First-principles data

HSE06 predicts that Al replacing In, plus added H, near the interface of an amorphous Al2O3 layer on amorphous In3GaZn2O8 (6.6 Å into the amorphous In3GaZn2O8 from interface 1) (remark: one site in one model; the glass itself may hold the carrier; includes a wider rearrangement of the stack; this method missed its lab check) has a transition level above valence band of amorphous In3GaZn2O8 (+3/+1) of 0.67 eV. HISS gives O vacancy near the amorphous HfO2/amorphous In3GaZn2O8 interface (4.4 Å into the amorphous HfO2 from interface 1, at a site bonded to 3 Hf) (remark: one site in one model; one charge is only metastable; the glass itself may hold the carrier; the same calculation in HSE06 missed its lab check) a transition level above valence band of amorphous In3GaZn2O8 (+1/0) of 3.64 eV.